Simulation summary

With PET-MAD-S 1.6 (machine-learned potential), we obtain for an ultrathin sheet of Mo3 S4 Te4 W1 (remark: doubtful: the cell and its end members may not have kept one structure) an energy of mixing from WSTe and MoSTe as such sheets of 2.288 meV/atom.